At the r2SCAN meta-GGA level, BaWSe4 (I41/amd) (-2% biaxial strain in the (001) plane) shows a calculated bandgap energy of 1.19 eV.

At the r2SCAN+D3(BJ) level, Bi3SbTe6 (Cm) shows an average volume per atom of 35.1 Å3/atom.

According to r2SCAN meta-GGA, CdBiS2I (C2/m) has an average volume per atom of 27.5 Å3/atom.

According to r2SCAN meta-GGA, La2Rh (R-3m) (-2.4% biaxial strain in the (0001) plane) has a strain along the (0001) plane normal of 4.369 %.